Calculated properties

Calculations on LaPd₄Ga (Cmmm) with PBEsol+DMFT yield a largest persistent d-electron local moment in the paramagnet of 0.021 μB, a max. instantaneous d moment of 0.710 μB and a quasiparticle mass enhancement of 1.017.
Calculations on FeTi2Te4 (C2/m) (on the lattice of FeCr2Te4) with PBEsol+DMFT yield a largest persistent d-electron local moment in the paramagnet of 0.957 μB, a max. instantaneous d moment of 1.869 μB and a quasiparticle mass enhancement of 1.779.
Calculations on CsCrP₂S₇ (C2) with PBEsol+DMFT yield a largest persistent d-electron local moment in the paramagnet of 3.112 μB and a max. instantaneous d moment of 3.311 μB.
Calculations on MnAl₂B₂ (P4/mbm) with PBEsol+DMFT yield a largest persistent d-electron local moment in the paramagnet of 1.059 μB, a max. instantaneous d moment of 2.099 μB and a quasiparticle mass enhancement of 2.106.
With PBEsol+DMFT, we obtain for TiWS₂Se₂ (P3̄m1) (-0.5% (0001) biaxial strain) a largest persistent d-electron local moment in the paramagnet of 0.090 μB, a max. instantaneous d moment of 1.487 μB and a quasiparticle mass enhancement of 1.087.
Calculations on KMnOSe (P4/nmm) with PBEsol+DMFT (remark: not the ground state) yield a largest persistent d-electron local moment in the paramagnet of 4.557 μB and a max. instantaneous d moment of 4.613 μB.
Calculations on Mn₆Ga₂Al (C2/m) with PBEsol+DMFT yield a largest persistent d-electron local moment in the paramagnet of 3.257 μB and a max. instantaneous d moment of 3.479 μB.
With PBEsol+DMFT, we obtain for Fe5Pt2 (C2/m) a largest persistent d-electron local moment in the paramagnet of 2.416 μB and a max. instantaneous d moment of 2.687 μB.
Calculations on Fe₂PtAlC (P4/mmm) (same cell size and shape as Fe₂NiAlC) with PBEsol+DMFT yield a largest persistent d-electron local moment in the paramagnet of 0.544 μB, a max. instantaneous d moment of 1.760 μB and a quasiparticle mass enhancement of 1.843.
Calculations on L12 VPd₃ (-1% (001) biaxial strain) with PBEsol+DMFT yield a largest persistent d-electron local moment in the paramagnet of 1.710 μB, a max. instantaneous d moment of 2.424 μB and a quasiparticle mass enhancement of 2.597.
With PBEsol+DMFT, we obtain for CoPd₅ (R32) a largest persistent d-electron local moment in the paramagnet of 1.925 μB and a max. instantaneous d moment of 2.047 μB.
Calculations on CrPd₅Te (P4/mmm) with PBEsol+DMFT yield a largest persistent d-electron local moment in the paramagnet of 4.432 μB and a max. instantaneous d moment of 4.505 μB.